Calculated properties

Crystal & Case & Theory & Remark & Result \\
\hline
decomposition of surface-bound BH$_2$OC(CH$_3$)(CHC(CH$_3$)(O)) to adsorbed acetylacetonate and adsorbed BH$_2$ on ruthenium (0001) & acac: acetylacetonate & harmonic transition-state theory on r²SCAN+rVV10//rev-vdW-DF2 & the same calculation in rev-vdW-DF2 missed its lab check on barriers; a lower, chelated state may have been missed & lg(k$_{fwd}$/s⁻¹) at 200 °C 1.7; lg(k$_{fwd}$/s⁻¹) at 300 °C 3.8; lg(k$_{fwd}$/s⁻¹) at 400 °C 5.2 \\
reaction Al(Me-amd)(CH3)* → Al(CH3)* + Me-amd* on Al/Cu-terminated θ-CuAl2(101) & Me-amd: N,N'-dimethylacetamidinate & harmonic transition-state theory on RPBE//rev-vdW-DF2 & - & lg(k$_{fwd}$/s⁻¹) at 200 °C 4.6; lg(k$_{fwd}$/s⁻¹) at 300 °C 5.7; lg(k$_{fwd}$/s⁻¹) at 400 °C 6.6; log10 of the reverse rate constant in s⁻¹ at 300 °C, per site at unit coverages 7.2 \\
Ru(OH)(ads) → RuO(ads) + H(ads) on RuAl(110) with mixed Al/Ru termination & - & harmonic transition-state theory on r²SCAN+rVV10//rev-vdW-DF2 & the same calculation in rev-vdW-DF2 missed its lab check on barriers; the slab's lower magnetic state isn't used & lg(k$_{fwd}$/s⁻¹) at 200 °C 1.5; lg(k$_{fwd}$/s⁻¹) at 300 °C 3.3; lg(k$_{fwd}$/s⁻¹) at 400 °C 4.5; log10 of the reverse rate constant in s⁻¹ at 300 °C, per site at unit coverages 2.8 \\
reaction MoO2(acac)2* → MoO2(acac)* + acac* on Mo(110) precovered with 9.1 CO per nm² & 1.75 nm² cell, acac: acetylacetonate & harmonic transition-state theory on RPBE//rev-vdW-DF2 & DFT didn't follow the whole path; may be too fast, as any rise to the separated fragments isn't counted; the reactant is unbound in this method, so this means little & lg(k$_{fwd}$/s⁻¹) at 200 °C -3.6; lg(k$_{fwd}$/s⁻¹) at 300 °C -0.7; lg(k$_{fwd}$/s⁻¹) at 400 °C 1.5 \\